LaLuAl$_2$O$_6$ (P$\bar{3}$m1, trigonal) ((11$\bar{2}$0) biaxial strain, ε = +2.25%) was studied in r2SCAN meta-GGA, where its orientationally averaged effective hole mass (harmonic average) equals 1.945 m0, its energy difference ΔE with respect to the unstrained lattice equals 8.161 meV atom⁻¹ and its average in-plane stress (tensile positive) equals 4.933 GPa.